First-principles data

amorphous In2O3, In atom (bonded to 6 O; 3.44 Å from the defect) at an O vacancy holding one H (charge +1; as H on metal; the missing O was bonded to 4 In; nearest metals In at 2.0 Å, In at 2.4 Å, In at 2.5 Å, In at 2.6 Å and In at 3.4 Å) by LAK on r2SCAN geometries (remark: such values missed their lab check, which had only other elements; a learned potential made the glass) -> indium-115 quadrupolar coupling C_Q 135 MHz
amorphous oxide with a metal composition of In:Ga:Zn = 3:2:1, In atom (with a share of the trapped electrons; neighbours O at 2.09, 2.10, 2.22 and 2.22 Å; nearest metal Ga at 2.70 Å; 3.15 Å from the defect) at interstitial H (charge -1; as a hydroxyl; nearest metals Ga at 2.3 Å, In at 2.3 Å, In at 2.6 Å, In at 2.9 Å and Ga at 2.9 Å) by LAK on r2SCAN geometries (remark: such values missed their lab check, which had only other elements; a learned potential made the glass; it may ionize in a larger cell; metals trap two of the electrons, and in HSE06 such forms are almost never as stable as charge +1) -> indium-115 quadrupolar coupling C_Q 247 MHz, electric-field-gradient (EFG) asymmetry η 0.43
a-In-Zn-O (cation ratio In:Zn = 5:1), In atom (bonded to 6 O at 2.16 to 2.27 Å), quenched, defect-free, sample ID 3 by r2SCAN (remark: such values missed their lab check, which had only other elements; a learned potential made the glass) -> indium-115 quadrupolar coupling C_Q 118 MHz, electric-field-gradient (EFG) asymmetry η 0.64
amorphous In-Ga oxide (In:Ga = 3:1), In atom (with a share of the trapped electrons; neighbours O at 2.08, 2.08 and 2.31 Å; nearest metal In at 2.66 Å; 3.72 Å from the defect) at interstitial H (charge -1; as a hydroxyl; nearest metals In at 2.5 Å, In at 2.5 Å, In at 2.8 Å, In at 3.0 Å and In at 3.3 Å) by r2SCAN (remark: such values missed their lab check, which had only other elements; a learned potential made the glass; it may ionize in a larger cell; metals trap two of the electrons, and in HSE06 such forms are almost never as stable as charge +1; includes a lasting rearrangement of the glass) -> indium-115 quadrupolar coupling C_Q 565 MHz, electric-field-gradient (EFG) asymmetry η 0.49